HSE06 on r²SCAN geometries run on InGaZnO4 (amorphous), hydroxyl's O at interstitial H (charge +1) (remark: such values missed their lab check; a learned potential made the glass; some sites aren't minima in HSE06; some sites include a lasting rearrangement of the glass) finished: mean magnitude of the ¹⁷O quadrupolar coupling constant C_Q over the 11 sites coordinated by 1 In and 2 Zn = 5.11 MHz
HSE06 on r²SCAN geometries run on amorphous In-Ga-Zn-O (In:Ga:Zn = 1:2:1), O atom (of those within 4 Å) whose 1s level changes most at interstitial H (charge -1) (remark: such values missed their lab check; a learned potential made the glass; most sites include a lasting rearrangement of the glass; most sites probably have a lower form) finished: mean magnitude of the ¹⁷O quadrupolar coupling constant C_Q over 15 sites = 3.88 MHz, ¹⁷O NMR quadrupolar coupling magnitude abs(C_Q), lowest of 15 sites = 2.75 MHz, ¹⁷O C_Q magnitude (max of 15 sites) = 5.66 MHz, standard deviation (1σ) of the magnitude of the ¹⁷O quadrupolar coupling constant C_Q over 15 sites = 0.90 MHz
LAK on r²SCAN geometries run on amorphous Ga-Zn oxide (Ga:Zn = 1:5), O atom (of those within 4 Å) whose 1s level changes most at an O vacancy holding one H (charge +1) (remark: such values missed their lab check; a learned potential made the glass; some sites include a lasting rearrangement of the glass) finished: mean magnitude of the ¹⁷O quadrupolar coupling constant C_Q over 6 sites = 3.83 MHz, ¹⁷O NMR quadrupolar coupling magnitude abs(C_Q), lowest of 6 sites = 1.96 MHz, ¹⁷O C_Q magnitude (max of 6 sites) = 5.75 MHz, standard deviation (1σ) of the magnitude of the ¹⁷O quadrupolar coupling constant C_Q over 6 sites = 1.57 MHz
DFT (r2SCAN) run on In2O3 (amorphous), hydroxyl's O at an O vacancy holding two H (charge +2) (remark: such values missed their lab check; a learned potential made the glass) finished: mean magnitude of the ¹⁷O quadrupolar coupling constant C_Q over 4 sites = 5.55 MHz, ¹⁷O NMR quadrupolar coupling magnitude abs(C_Q), lowest of 4 sites = 5.11 MHz, ¹⁷O C_Q magnitude (max of 4 sites) = 5.93 MHz, standard deviation (1σ) of the magnitude of the ¹⁷O quadrupolar coupling constant C_Q over 4 sites = 0.37 MHz
DFT (r2SCAN) run on amorphous In-Ga-Zn oxide (In:Ga:Zn = 1:3:2), hydroxyl's O at interstitial H (charge +1) (remark: such values missed their lab check; a learned potential made the glass) finished: mean magnitude of the ¹⁷O quadrupolar coupling constant C_Q over 21 sites = 5.68 MHz, ¹⁷O NMR quadrupolar coupling magnitude abs(C_Q), lowest of 21 sites = 2.77 MHz, ¹⁷O C_Q magnitude (max of 21 sites) = 7.21 MHz, standard deviation (1σ) of the magnitude of the ¹⁷O quadrupolar coupling constant C_Q over 21 sites = 1.21 MHz, mean magnitude of the ¹⁷O quadrupolar coupling constant C_Q over the 4 sites coordinated by 1 In and 1 Ga = 6.08 MHz, size of the quadrupole coupling C_Q of ¹⁷O (mean over the 3 sites where it's bonded to 1 In, 1 Ga and 1 Zn) = 5.78 MHz
HSE06 on r²SCAN geometries run on Ga2O3 (amorphous), O atom (of those within 4 Å) whose 1s level changes most at an O vacancy holding one H (charge +1) (remark: such values missed their lab check; a learned potential made the glass; some sites include a lasting rearrangement of the glass) finished: mean magnitude of the ¹⁷O quadrupolar coupling constant C_Q over 12 sites = 5.96 MHz, ¹⁷O NMR quadrupolar coupling magnitude abs(C_Q), lowest of 12 sites = 4.37 MHz, ¹⁷O C_Q magnitude (max of 12 sites) = 7.54 MHz, standard deviation (1σ) of the magnitude of the ¹⁷O quadrupolar coupling constant C_Q over 12 sites = 0.99 MHz
HSE06 on r²SCAN geometries run on amorphous In-Ga-Zn oxide (In:Ga:Zn = 2:1:2), O atom (of those within 4 Å) whose 1s level changes most at interstitial H (charge -1) (remark: such values missed their lab check; a learned potential made the glass; some sites aren't minima in HSE06; some sites include a lasting rearrangement of the glass; most sites probably have a lower form) finished: mean magnitude of the ¹⁷O quadrupolar coupling constant C_Q over the 3 sites coordinated by 1 In and 3 Zn = 3.03 MHz
DFT (r2SCAN) run on amorphous ternary oxide containing indium and gallium in a mole ratio of 3 to 1, hydroxyl's O at interstitial H (charge -1; with two electrons trapped on metals) (remark: such values missed their lab check; a learned potential made the glass; most sites may ionize in a larger cell; some sites aren't minima in HSE06; some sites include a lasting rearrangement of the glass; most sites are probably less stable than at charge +1) finished: mean magnitude of the ¹⁷O quadrupolar coupling constant C_Q over 15 sites = 5.52 MHz, ¹⁷O NMR quadrupolar coupling magnitude abs(C_Q), lowest of 15 sites = 1.35 MHz, ¹⁷O C_Q magnitude (max of 15 sites) = 7.34 MHz, standard deviation (1σ) of the magnitude of the ¹⁷O quadrupolar coupling constant C_Q over 15 sites = 1.49 MHz, size of the quadrupole coupling C_Q of ¹⁷O (mean over the 6 sites where it's bonded to 2 In) = 6.14 MHz, size of the quadrupole coupling C_Q of ¹⁷O (mean over the 5 sites where it's bonded to 3 In) = 4.23 MHz
DFT (r2SCAN) run on amorphous ternary oxide containing indium and gallium in a mole ratio of 1 to 5, hydroxyl's O at interstitial H (charge -1; with two electrons trapped on metals) (remark: such values missed their lab check; a learned potential made the glass; some sites include a lasting rearrangement of the glass; most sites are probably less stable than at charge +1) finished: mean magnitude of the ¹⁷O quadrupolar coupling constant C_Q over 8 sites = 5.75 MHz, ¹⁷O NMR quadrupolar coupling magnitude abs(C_Q), lowest of 8 sites = 3.97 MHz, ¹⁷O C_Q magnitude (max of 8 sites) = 6.84 MHz, standard deviation (1σ) of the magnitude of the ¹⁷O quadrupolar coupling constant C_Q over 8 sites = 0.97 MHz
LAK on r²SCAN geometries run on amorphous ternary oxide containing indium and gallium in a mole ratio of 2 to 1, O atom (of those within 4 Å) whose 1s level changes most at an O vacancy holding one H (charge +1) (remark: such values missed their lab check; a learned potential made the glass; some sites include a lasting rearrangement of the glass) finished: mean magnitude of the ¹⁷O quadrupolar coupling constant C_Q over 5 sites = 3.79 MHz, ¹⁷O NMR quadrupolar coupling magnitude abs(C_Q), lowest of 5 sites = 2.69 MHz, ¹⁷O C_Q magnitude (max of 5 sites) = 4.81 MHz, standard deviation (1σ) of the magnitude of the ¹⁷O quadrupolar coupling constant C_Q over 5 sites = 1.02 MHz
DFT (r2SCAN) run on amorphous In-Ga-Zn-O (In:Ga:Zn = 3:1:2), O atom (of those within 4 Å) whose 1s level changes most at an O vacancy (charge 0) (remark: such values missed their lab check; a learned potential made the glass; some sites may ionize in a larger cell; some sites include a lasting rearrangement of the glass) finished: mean magnitude of the ¹⁷O quadrupolar coupling constant C_Q over 18 sites = 3.09 MHz, ¹⁷O NMR quadrupolar coupling magnitude abs(C_Q), lowest of 18 sites = 0.30 MHz, ¹⁷O C_Q magnitude (max of 18 sites) = 6.06 MHz, standard deviation (1σ) of the magnitude of the ¹⁷O quadrupolar coupling constant C_Q over 18 sites = 1.36 MHz, mean magnitude of the ¹⁷O quadrupolar coupling constant C_Q over the 3 sites coordinated by 3 In and 1 Zn = 1.70 MHz, size of the quadrupole coupling C_Q of ¹⁷O (mean over the 3 sites where it's bonded to 1 In, 1 Ga and 2 Zn) = 3.01 MHz
DFT (r2SCAN) run on amorphous ternary oxide containing indium and zinc in a mole ratio of 1 to 3, O atom (of those within 4 Å) whose 1s level changes most at an O vacancy (charge +2) (remark: such values missed their lab check; a learned potential made the glass; some sites include a lasting rearrangement of the glass) finished: size of the quadrupole coupling C_Q of ¹⁷O (mean over the 3 sites where it's bonded to 4 Zn) = 3.36 MHz
HSE06 on r²SCAN geometries run on amorphous In-Ga-Zn-O (In:Ga:Zn = 5:1:6), O atom (of those within 4 Å) whose 1s level changes most at an O vacancy holding one H (charge +1) (remark: such values missed their lab check; a learned potential made the glass; some sites include a lasting rearrangement of the glass) finished: mean magnitude of the ¹⁷O quadrupolar coupling constant C_Q over 12 sites = 3.15 MHz, ¹⁷O NMR quadrupolar coupling magnitude abs(C_Q), lowest of 12 sites = 1.54 MHz, ¹⁷O C_Q magnitude (max of 12 sites) = 5.54 MHz, standard deviation (1σ) of the magnitude of the ¹⁷O quadrupolar coupling constant C_Q over 12 sites = 1.24 MHz
DFT (r2SCAN) run on amorphous In-Ga-Zn oxide (In:Ga:Zn = 2:1:1), hydroxyl's O at interstitial H (charge -1; with two electrons trapped on metals) (remark: such values missed their lab check; a learned potential made the glass; most sites may ionize in a larger cell; some sites aren't minima in HSE06; most sites include a lasting rearrangement of the glass; most sites are probably less stable than at charge +1) finished: mean magnitude of the ¹⁷O quadrupolar coupling constant C_Q over 27 sites = 5.27 MHz, ¹⁷O NMR quadrupolar coupling magnitude abs(C_Q), lowest of 27 sites = 2.08 MHz, ¹⁷O C_Q magnitude (max of 27 sites) = 7.01 MHz, standard deviation (1σ) of the magnitude of the ¹⁷O quadrupolar coupling constant C_Q over 27 sites = 1.13 MHz, mean magnitude of the ¹⁷O quadrupolar coupling constant C_Q over the 5 sites coordinated by 2 In and 1 Zn = 5.60 MHz, size of the quadrupole coupling C_Q of ¹⁷O (mean over the 6 sites where it's bonded to 3 In) = 5.04 MHz